Simulation summary

Calculations on BiSbI₆ [R3] with r²SCAN+D3(BJ) yield a hole effective mass mh* harmonically averaged over directions of 1.386 m_0.
With DFT-PBEsol, we obtain for GeSiO4 [Pmmm] a hole effective mass mh* harmonically averaged over directions of 1.327 m_0.
Calculations on a sheet of Bi₃SbTe₆ [Pm] (N = 2 layers) with r²SCAN+D3(BJ) yield a hole effective mass mh* harmonically averaged over directions of 6.337 m_0.
With rev-vdW-DF2, we obtain for a sheet of alpha-molybdenum(IV) telluride (1L) a hole effective mass mh* harmonically averaged over directions of 0.703 m_0.
Calculations on ordered Ge₂Sn₀.₅Si₀.₅N₄ [Pm] with DFT-PBE (remark: doubtful) yield a hole effective mass mh* harmonically averaged over directions of 4.591 m_0.
Calculations on Zn2SiGeN4 [Pc] with PBE+D3(BJ) yield a hole effective mass mh* harmonically averaged over directions of 1.044 m_0.
With rVV10, we obtain for a sheet of ordered Sn₀.₅Ge₀.₅F₂ [P2₁] (1L) a hole effective mass mh* harmonically averaged over directions of 2.292 m_0.
With PBE+D3(BJ), we obtain for a sheet of Sn2SSe3 [C2/m] (1 layer) a hole effective mass mh* harmonically averaged over directions of 0.352 m_0.
Calculations on ordered W₀.₅Mo₀.₅Te₂ [Cm] with rev-vdW-DF2 yield a hole effective mass mh* harmonically averaged over directions of 1.518 m_0.
With revTPSS, we obtain for CsRbSnI₆ [F4̄3m] (remark: doubtful) a hole effective mass mh* harmonically averaged over directions of 0.909 m_0.
With DFT-r2SCAN, we obtain for Na3TaNb2O9 [Amm2] (remark: doubtful) a hole effective mass mh* harmonically averaged over directions of 1.634 m_0.
Calculations on Sn2ZnO3 [C2/m] with DFT-PBEsol yield a hole effective mass mh* harmonically averaged over directions of 0.746 m_0.
With DFT-PBEsol, we obtain for CaCdSn₂O₆ [R3] a hole effective mass mh* harmonically averaged over directions of 2.103 m_0 and a mixing energy relative to CaSnO₃ and CdSnO₃ in the R3̄ structure of -5.830 meV atom⁻¹.
With DFT-PBEsol, we obtain for LaScNb2O8 [I-4] a hole effective mass mh* harmonically averaged over directions of 1.691 m_0 and a mixing energy relative to LaNbO₄ and ScNbO₄ in the I41/a structure of 48.10 meV atom⁻¹.
With PW91, we obtain for TlGaTeSe [Ima2] (remark: doubtful: the gap is so narrow that the bands may be inverted) a hole effective mass mh* harmonically averaged over directions of 0.372 m_0.
Calculations on SnPbSi₂S₆ [R3] with WC yield a hole effective mass mh* harmonically averaged over directions of 0.517 m_0.
Calculations on InAlO₃ [R3c] with DFT-PBE (remark: doubtful) yield a hole effective mass mh* harmonically averaged over directions of 2.664 m_0.
With DFT (LDA), we obtain for Y2ScAl3N6 [Pmmm] a hole effective mass mh* harmonically averaged over directions of 0.273 m_0.
With GLLB-SC, we obtain for SnGe2Si21 [Cmm2] a hole effective mass mh* harmonically averaged over directions of 0.268 m_0.
With DFT-r2SCAN, we obtain for Fe₄Sb₃AsS₄ [P1] (remark: doubtful) a hole effective mass mh* harmonically averaged over directions of 1.185 m_0.
Calculations on Pb6SeTe5 [P-3m1] with DFT-PBEsol (remark: doubtful) yield a hole effective mass mh* harmonically averaged over directions of 0.101 m_0.
With DFT-PBE, we obtain for ordered Sn₀.₂₅Ge₀.₇₅F₂ [C2] a hole effective mass mh* harmonically averaged over directions of 1.573 m_0, a VRH shear modulus G of 5.59 GPa, an E_Hill of 13.35 GPa, a maximum zone-centre vibrational frequency of the computational cell of 513.1 cm-1, a mixing energy relative to SnF₂ and GeF₂ in the P41212 structure of -3.988 meV atom⁻¹ and a ν_VRH of 0.194.
With DFT-r2SCAN, we obtain for ordered ThSi₀.₅Ge₀.₅O₄ [I4̄m2] a hole effective mass mh* harmonically averaged over directions of 1.430 m_0, a VRH shear modulus G of 57.52 GPa, an E_Hill of 155.3 GPa, a maximum zone-centre vibrational frequency of the computational cell of 894.7 cm-1, a mixing energy relative to ThSiO₄ and ThGeO₄ in the I41/amd structure of 4.719 meV atom⁻¹ and a ν_VRH of 0.350.
Calculations on ordered Sn₀.₅Ge₀.₅Te₀.₅Se₀.₅ [Cm] with PW91 (remark: doubtful: the gap is so narrow that the bands may be inverted) yield a hole effective mass mh* harmonically averaged over directions of 0.404 m_0.